Simulation summary

1. Pt14MnMo (P4/mmm): r²SCAN magnetic moment 0.00 μB/atom
2. KCu3F6 (P1): r²SCAN magnetic moment 0.20 μB/atom
3. PuCsHCl6 (P1): r2SCAN+rVV10 magnetic moment 0.44 μB/atom
4. PuBaCl6 (R-3): r2SCAN+rVV10 magnetic moment 0.50 μB/atom